DFT results

Ni6GeSi [P4/mmm] (-3% biaxial strain in the (001) plane) was studied in DFT (PBEsol), where its strain energy equals 21.56 meV atom⁻¹ and its ⟨σ∥⟩ (tension positive) equals -11.73 GPa.
Within DFT (PBEsol), Ba2SnTiO6 [Amm2] (-0.5% biaxial strain in the (001) plane) is found to have a strain energy of 0.773 meV atom⁻¹ and a ⟨σ∥⟩ (tension positive) of -1.679 GPa.
rock-salt CdO ([110] axis strained uniaxially by +0.8%) was studied in DFT (PBE), where its strain energy equals 0.288 meV atom⁻¹ and its σ_uniaxial (tensile > 0) equals 0.938 GPa.
Ni2Pd [Immm] (biaxially strained by -2% in the (010) plane) was studied in SevenNet-l3i5 (machine-learned potential), where its strain energy equals 4.073 meV atom⁻¹ and its ⟨σ∥⟩ (tension positive) equals -2.725 GPa.
SiGe [Cm] ([100] axis strained uniaxially by -1.5%) was studied in Tersoff (force field), where its strain energy equals 1.811 meV atom⁻¹ and its σ_uniaxial (tensile > 0) equals -1.636 GPa.
Al4Cu2CoIr [Cmm2] ([010] axis strained uniaxially by +2.25%) was studied in MACE-MPA-0 (machine-learned potential), where its strain energy equals 5.192 meV atom⁻¹ and its σ_uniaxial (tensile > 0) equals 5.735 GPa.
Within MACE-MPA-0 (machine-learned potential), AlGa2GdO6 [R3] ([0001] axis strained uniaxially by +1.5%) is found to have a strain energy of 1.508 meV atom⁻¹ and a σ_uniaxial (tensile > 0) of 3.037 GPa.
Within SevenNet-0 (machine-learned potential), Ru2SrBaO6 [Amm2] (+1.5% strain along [100], no Poisson relaxation) is found to have a strain energy of 2.176 meV atom⁻¹ and a σ_uniaxial (tensile > 0) of 3.442 GPa.